Computed values

According to HISS, interstitial hydrogen near the interface between amorphous Al2O3 and the underlying amorphous In3GaZn2O8 (5.8 Å into the amorphous Al2O3 from interface 1, bonded to 1 O at charge +1, bonded to 2 Al at charge -1) (remark: one site in one model; a metastable level in HSE06; its depth differs with its charge; the same calculation in HSE06 missed its lab check) has a Fermi level above the amorphous In3GaZn2O8 VBM at which charge states 0 and -1 have equal formation energy of 2.41 eV.